DFT results

NiRh2Zn8 in Immm was studied in DFT-r2SCAN, where its states at the Fermi level per eV per atom of its element (Ni 3d) equals 0.46, its states at the Fermi level per eV per atom of its element (Rh 4d) equals 0.44 and its states at the Fermi level per eV per atom of its element (Zn 3d) equals 0.008.

Tl3InU2Se6 in C2/m was studied in r2SCAN+rVV10, where its states at the Fermi level per eV per atom of its element (Se 4p) equals 0.086.

Within r2SCAN+U, Fr2KMnF6 in I4/mmm is found to have a volume of 19.1 Å³ per atom.

Within r2SCAN+rVV10, AuNbF10 in P-1 is found to have an energy above hull of 0.0 meV/atom, a cohesive energy of 3.79 eV/atom, a density of 4.63 g/cm³ and a formation energy with spin-orbit coupling of -2.189 eV/atom.

FrSnBr3 in Pm-3m was studied in r2SCAN+rVV10, where its nearest neighbours (Sn–Br) equals 2.89 Å and its nearest neighbours (Fr–Br) equals 4.09 Å.

Within DFT-r2SCAN, Ca2Zn2GeSi in P-6m2 is found to have a field gradient Vzz (Ca) of -0.09 ×10²¹ V/m², a field gradient's asymmetry (Ca) of 0.00, a quadrupole coupling size (Ca) of 0.084 MHz, a highest NQR line (Ca) of 0.018 MHz, a field gradient Vzz (Si) of -0.35 ×10²¹ V/m² and a field gradient's asymmetry (Si) of 0.00.

Sr2CaPd2 in P4/mbm was studied in DFT-r2SCAN, where its mean Bader basin volume (Sr) equals 21.4 Å³, its mean Bader basin volume (Ca) equals 24.9 Å³ and its mean Bader basin volume (Pd) equals 37.5 Å³.

Within DFT-r2SCAN, Y5IrIn4 in P4/mmm is found to have a log moment slope with log volume of 1.29 and a hydrostatic bulk modulus of 69.0 GPa.